DFT results

1. monoclinic HfO2, H–H complex (H_i–H_i), charge +1, spin 1/2, about C1 symmetry, nucleus: Hf with 7 O at 2.10 to 2.23 Å and 1 H at 2.37 Å, with the most spin: PBEsol on HSE06 geometries (remark: hardly checked against measurements for such a metal; this charge is never the stable one; the orbital term is left out, and may be large; the isotropic part lacks core polarization) A_iso(¹⁷⁷Hf) 1.70 MHz, ¹⁷⁷Hf dipolar HFC A_dip (A∥ = A_iso + 2A_dip) 6.26 MHz
2. hafnium zirconium oxide HfZrO4 (Pc, no. 7), Zr-site vacancy, polar orthorhombic phase, Hf and Zr in alternate (001) planes, charge -3, spin 1/2, about C1 symmetry, nucleus: Hf with 7 O at 2.01 to 2.31 Å, 4.17 Å from the atom with the most spin: PBEsol on HSE06 geometries (remark: this charge is never the stable one; the isotropic part lacks core polarization) A_iso(¹⁷⁷Hf) 16.6 MHz, ¹⁷⁷Hf dipolar HFC A_dip (A∥ = A_iso + 2A_dip) 4.40 MHz
3. HfSiO4 (I4_1/amd, no. 141), vacancy–N complex (V_O–N_O), charge 0, spin 1/2, about Cs symmetry, nucleus: Hf with 1 N at 2.11 Å and 7 O at 2.12 to 2.33 Å, 3.54 Å from the atom with the most spin: r2SCAN on HSE06 geometries (remark: this charge is never the stable one; the isotropic part lacks core polarization) A_iso(¹⁷⁷Hf) 65.5 MHz, ¹⁷⁷Hf dipolar HFC A_dip (A∥ = A_iso + 2A_dip) 3.74 MHz